Formula, Space group, Method, Result
ZrNiCuAl, #216, DFT (PBEsol), second-order elastic constant C44 62.77 GPa; ν (Hill average) 0.350; isotropic aggregate V_P 5.655 km/s; polycrystalline transverse sound velocity 2.718 km/s; elastic Debye temperature θ_D 375.2 K
ZrPdSi, P-62m, PET-OMat-S (machine-learned potential), second-order elastic constant C44 97.02 GPa; ν (Hill average) 0.299; isotropic aggregate V_P 5.702 km/s; polycrystalline transverse sound velocity 3.054 km/s; elastic Debye temperature θ_D 397.6 K
Sr4NiO6, #167, MACE-MPA-0 (machine-learned potential), second-order elastic constant C44 31.66 GPa; ν (Hill average) 0.300
SrInAlS4, P4/nbm, HISS, second-order elastic constant C44 16.13 GPa; ν (Hill average) 0.263; isotropic aggregate V_P 4.404 km/s; polycrystalline transverse sound velocity 2.496 km/s; elastic Debye temperature θ_D 281.7 K
Sc2GeTe, R3m, PET-OMAD-S (machine-learned potential), second-order elastic constant C44 46.81 GPa; ν (Hill average) 0.288; isotropic aggregate V_P 4.673 km/s; polycrystalline transverse sound velocity 2.552 km/s; elastic Debye temperature θ_D 299.1 K
CoPtNi2, #139, PET-OMat-S (machine-learned potential), second-order elastic constant C44 122.0 GPa; ν (Hill average) 0.287; isotropic aggregate V_P 4.820 km/s; polycrystalline transverse sound velocity 2.634 km/s; elastic Debye temperature θ_D 380.5 K
Y3RuGa3Ge2, #189, PET-OMAD-S (machine-learned potential), second-order elastic constant C44 81.03 GPa; ν (Hill average) 0.230; isotropic aggregate V_P 4.918 km/s; polycrystalline transverse sound velocity 2.914 km/s; elastic Debye temperature θ_D 359.5 K
Mo4C3, #160, SevenNet-0 (machine-learned potential), second-order elastic constant C44 75.67 GPa; ν (Hill average) 0.389; isotropic aggregate V_P 5.987 km/s; polycrystalline transverse sound velocity 2.548 km/s; elastic Debye temperature θ_D 380.2 K
Fe2Ni5, R-3m, EAM (force field), second-order elastic constant C44 55.99 GPa; ν (Hill average) 0.318; isotropic aggregate V_P 5.326 km/s; polycrystalline transverse sound velocity 2.750 km/s; elastic Debye temperature θ_D 411.2 K
Zr3Mn3Ge2Si, #189, MACE-MPA-0 (machine-learned potential), second-order elastic constant C44 102.3 GPa; ν (Hill average) 0.277; isotropic aggregate V_P 5.449 km/s; polycrystalline transverse sound velocity 3.026 km/s; elastic Debye temperature θ_D 396.9 K
Zr2TaGe2, #127, PET-OMAD-S (machine-learned potential), second-order elastic constant C44 92.22 GPa; ν (Hill average) 0.272; isotropic aggregate V_P 5.048 km/s; polycrystalline transverse sound velocity 2.826 km/s; elastic Debye temperature θ_D 358.1 K
CsCaHF2, #123, DFT (PBEsol), second-order elastic constant C44 21.44 GPa; ν (Hill average) 0.238; isotropic aggregate V_P 4.471 km/s; polycrystalline transverse sound velocity 2.623 km/s; elastic Debye temperature θ_D 328.6 K
La3RhNi2Sn3, P-62m, SevenNet-0 (machine-learned potential), second-order elastic constant C44 35.02 GPa; ν (Hill average) 0.368; isotropic aggregate V_P 3.777 km/s; polycrystalline transverse sound velocity 1.724 km/s; elastic Debye temperature θ_D 204.7 K
Ti3Bi, #140, PET-OMAD-S (machine-learned potential), second-order elastic constant C44 30.89 GPa; ν (Hill average) 0.301; isotropic aggregate V_P 4.418 km/s; polycrystalline transverse sound velocity 2.357 km/s; elastic Debye temperature θ_D 296.0 K
Cu5Si, #189, PET-OMAD-S (machine-learned potential), second-order elastic constant C44 49.36 GPa; ν (Hill average) 0.349; isotropic aggregate V_P 5.007 km/s; polycrystalline transverse sound velocity 2.413 km/s; elastic Debye temperature θ_D 358.4 K
La2RuZn4, #129, PET-OMat-S (machine-learned potential), second-order elastic constant C44 33.36 GPa; ν (Hill average) 0.296; isotropic aggregate V_P 4.022 km/s; polycrystalline transverse sound velocity 2.163 km/s; elastic Debye temperature θ_D 263.5 K
WRh2Cu, #139, PET-OMAD-S (machine-learned potential), second-order elastic constant C44 124.3 GPa; ν (Hill average) 0.321; isotropic aggregate V_P 5.415 km/s; polycrystalline transverse sound velocity 2.779 km/s; elastic Debye temperature θ_D 389.7 K
NiAu2In, #139, SevenNet-l3i5 (machine-learned potential), second-order elastic constant C44 18.55 GPa; ν (Hill average) 0.441; isotropic aggregate V_P 3.391 km/s; polycrystalline transverse sound velocity 1.100 km/s; elastic Debye temperature θ_D 144.2 K
Ag3Cu7, #123, PET-MAD-S 1.6 (machine-learned potential), second-order elastic constant C44 69.65 GPa; ν (Hill average) 0.385; isotropic aggregate V_P 4.022 km/s; polycrystalline transverse sound velocity 1.740 km/s; elastic Debye temperature θ_D 247.4 K
Ni3AlTe4, #121, PET-OMat-S (machine-learned potential), second-order elastic constant C44 13.20 GPa; highest Gamma-point phonon wavenumber of the calculated cell 282.8 cm^-1; ν (Hill average) 0.421; isotropic aggregate V_P 3.592 km/s; polycrystalline transverse sound velocity 1.326 km/s; elastic Debye temperature θ_D 153.6 K
La6Ag2Zn, #164, PET-MAD-S 1.6 (machine-learned potential), second-order elastic constant C44 7.68 GPa; ν (Hill average) 0.418; isotropic aggregate V_P 2.558 km/s; polycrystalline transverse sound velocity 0.961 km/s; elastic Debye temperature θ_D 104.8 K
Fe3CoNi4, #160, PET-OMat-S (machine-learned potential), second-order elastic constant C44 43.53 GPa; ν (Hill average) 0.035
Mg2Y3, #123, PET-MAD-S 1.6 (machine-learned potential), second-order elastic constant C44 39.82 GPa; ν (Hill average) 0.255; isotropic aggregate V_P 4.407 km/s; polycrystalline transverse sound velocity 2.527 km/s; elastic Debye temperature θ_D 272.0 K
Zr6PtPd, #139, EAM (force field), second-order elastic constant C44 61.31 GPa; ν (Hill average) 0.406; isotropic aggregate V_P 4.301 km/s; polycrystalline transverse sound velocity 1.710 km/s; elastic Debye temperature θ_D 207.4 K
Hf3Ti4N7, I4mm, PET-OMat-S (machine-learned potential), second-order elastic constant C44 118.7 GPa; ν (Hill average) 0.256
Na2ThF6, #162, PET-MAD-S 1.6 (machine-learned potential), second-order elastic constant C44 33.82 GPa; ν (Hill average) 0.305; isotropic aggregate V_P 3.714 km/s; polycrystalline transverse sound velocity 1.968 km/s; elastic Debye temperature θ_D 262.2 K
MoPd8, #139, PET-OMAD-S (machine-learned potential), second-order elastic constant C44 95.79 GPa; ν (Hill average) 0.345; isotropic aggregate V_P 5.015 km/s; polycrystalline transverse sound velocity 2.441 km/s; elastic Debye temperature θ_D 334.7 K
Nb4WSi3, #140, PET-OMat-S (machine-learned potential), second-order elastic constant C44 72.93 GPa; ν (Hill average) 0.281; isotropic aggregate V_P 6.301 km/s; polycrystalline transverse sound velocity 3.479 km/s; elastic Debye temperature θ_D 459.0 K
InGaAl3P5, #160, PET-OMat-S (machine-learned potential), second-order elastic constant C44 38.79 GPa; ν (Hill average) 0.258; empirical Vickers hardness estimate 6.582 GPa; isotropic aggregate V_P 6.478 km/s; polycrystalline transverse sound velocity 3.699 km/s; elastic Debye temperature θ_D 437.4 K
Sc2PdCu2, #139, PET-OMat-S (machine-learned potential), second-order elastic constant C44 48.34 GPa; ν (Hill average) 0.332; isotropic aggregate V_P 4.889 km/s; polycrystalline transverse sound velocity 2.454 km/s; elastic Debye temperature θ_D 322.4 K
TiWNiCu, #99, PET-OMat-S (machine-learned potential), second-order elastic constant C44 101.4 GPa; ν (Hill average) 0.335
MnFe6Pt2Ni, #99, PET-OMat-S (machine-learned potential), second-order elastic constant C44 96.23 GPa; ν (Hill average) 0.330